| compound | symmetry | system | theory | remark | relaxed work of separation W_sep (both surfaces combined) [J m-2] |
|---|---|---|---|---|---|
| Mo (molybdenum) | Im3̄m | brittle cleavage along a (100) sheet of Ta solutes occupying Mo lattice sites, 2.52 Ta atoms/nm² (1 per 4 primitive surface cells), charge-neutral supercell, cleaved between atomic layers 1.58 Å apart | r²SCAN+rVV10 on r²SCAN geometries | not checked against measurements; may be of another magnetic state; r2SCAN probably overstates the clean faces' magnetism | 7.60 |